Calculated properties

Task: estimate the r2SCAN ΔSCF result for an O atom (of a hydroxyl; neighbours Zn at 2.01 Å (which has 4 O), Zn at 2.10 Å (4 O), Zn at 2.19 Å (4 O); H at 0.988 Å; 0.99 Å from the defect) at interstitial H (charge -1; as a hydroxyl; nearest metals Zn at 2.4 Å, Zn at 2.5 Å, Zn at 2.6 Å, In at 3.1 Å and Ga at 3.3 Å) in low-density a-InGaZnO4 (ρ = 5.24 g/cm³) (remark: a learned potential made the glass; metals trap two of the electrons, and in HSE06 such forms are almost never as stable as charge +1; includes a lasting rearrangement of the glass; without the cell's charged background, about 0.2 eV higher per unit of positive charge).
Answer: O 1s chemical shift in binding energy, referenced to the average of all O sites in the defect-free film 1.00 eV